{"formula": "bare NiSi(010), in the setting Pnma, whose b is the shortest axis", "case": "surface Si atom (bonded to 4 Ni and Si, and to N of the adsorbate; 0.2 Å above the adsorbate-free surface's top heavy atom; one of 2 alike) beside intact adsorbed Zr(NEtMe)4, coverage 0.44 per nm²", "xc": "r2SCAN+rVV10", "remark": "the thin slab distorts; the surface is metastable, as it has a lower form; partly dissociated, with a bond stretched by over 18%", "Si-Ni bond length (min) [Å]": 2.28, "Si-Ni bond length (max) [Å]": 2.42, "Si-Si bond distance [Å]": 2.51, "d(Si–N_ads) [Å]": 1.87}